Simulation summary

## Li1 Na1 Se1 in F4̄3m
r²SCAN results
density: 2.711 g/cm³
mean distance to the nearest neighbour: 2.788 Å
lattice constant a: 6.438 Å
mean distance from the Li site to its 4 nearest neighbours: 2.788 Å

## Nb1 Pt1 Se4 in P2/m
r2SCAN+D3(BJ) results
density: 7.436 g/cm³
mean distance to the nearest neighbour: 2.545 Å
lattice constant a: 5.909 Å
lattice constant b: 3.641 Å
lattice constant c: 6.267 Å
β of the conventional cell: 90.54 °